formula & symmetry & case & theory & remark & result \\
\hline
Pt6PdSn & P4/mmm & Si substituting for Sn, 1 in 4 & HSE06 & - & D(E) averaged from about 0.4 eV below to about 0.4 eV above E$_{F}$ 0.679 states/eV per atom \\
Pb$_{4}$O$_{2}$SBr$_{2}$ & C2/m, no. 12 & (010) surface, 6.1 Å film & r2SCAN & - & calculated minimum direct band gap 1.806 eV \\
Cs$_{2}$La$_{2}$SSe$_{3}$ & P3m1, no. 156 & As-for-Se substitution (site 2 of 3), 8.33% As & PBEsol+D3 & - & total spin magnetic moment of the cell 1 μB; maximum local spin moment 0.640 μB \\
LaScC & Pmmn & Ba substituting for La, 1 in 12 & HSE06 & - & substitution energy E$_{sub}$ 0.89 eV \\
In$_{3}$Ga$_{3}$N$_{5}$As & Cm, no. 8 & - & r²SCAN+D4 & - & D(E) averaged from about 0.4 eV below to about 0.4 eV above E$_{F}$ 0.068 states/eV per atom \\
BiSb$_{3}$Se$_{6}$ & P2$_{1}$/m, no. 11 & - & PBEsol & - & formation energy from the elements -0.27 eV atom⁻¹ \\
NbAl17 & R3m & - & PBEsol & - & D(E) averaged from about 0.4 eV below to about 0.4 eV above E$_{F}$ 0.432 states/eV per atom \\
Y$_{2}$RuIr$_{3}$Si$_{4}$ & P$\bar{4}$m2, no. 115 & - & r2SCAN & - & lattice constant a 4.158 Å; unit-cell parameter c 9.595 Å \\
SrCaSi4 & P-3m1 & Sc substituting for Ca, 1 in 4 & PET-OMAD-S (machine-learned potential) & - & substitution energy E$_{sub}$ 0.37 eV \\
NiCo$_{2}$Ge$_{2}$ & P$\bar{6}$m2, no. 187 & (11$\bar{2}$0) surface, 7.7 Å film & r²SCAN+rVV10 & not the ground state & calculated VBM–CBM gap 0.00 eV \\
In$_{2}$Al$_{2}$AsSb$_{3}$ & P3m1, no. 156 & neutral antisite As on the Sb sublattice (site 1 of 3), 32-atom cell, from the pure elements & PET-OMat-S (machine-learned potential) & - & energy of formation -0.28 eV \\
AgIn$_{2}$SbTe$_{2}$ & Cm, no. 8 & Pb-for-In substitution, 1 in 12 & PBEsol & - & calculated energy gap between occupied and unoccupied states 0.000 eV \\
InGa$_{5}$As$_{5}$Sb & Pm, no. 6 & neutral interstitial As, 24-atom cell & mBJ & - & calculated energy gap between occupied and unoccupied states 0.000 eV \\
Ti4Mo & P21/m & (010) surface, 4.4 Å film & MACE-MPA-0 (machine-learned potential) & - & γ$_{surf}$ 1.61 J/m2 \\
Co$_{8}$Si & I4/mmm, no. 139 & (110) surface, 20.8 Å film & PBEsol & - & vacuum work function 4.88 eV \\
Pd3Se4 & C2/m & - & HSE12s & - & calculated VBM–CBM gap 0.00 eV \\